Simulation summary

At the DFT (LDA) level, Sb₂Te₃ (space group R-3m) (-0.75% biaxial strain in the (10-10) plane) shows an electronic density of states near the Fermi level (within about 0.2 eV) of 0.290 states/eV per atom.